Simulation summary

SevenNet-0 (machine-learned potential) gives Co7Cu in #225 (lattice fixed to that of Pd7Cu) a G_VRH of 26.93 GPa, an E_VRH of 63.60 GPa, a C11 of 57.32 GPa, a C12 of 21.18 GPa, a C44 of 35.19 GPa and a Poisson's ratio (Voigt–Reuss–Hill average) of 0.181.
MACE-MPA-0 (machine-learned potential) gives BaNdV2O5 in #123 a G_VRH of 47.20 GPa, an E_VRH of 125.3 GPa, a C11 of 201.6 GPa, a C12 of 148.8 GPa, a C13 of 64.59 GPa and a C33 of 165.9 GPa.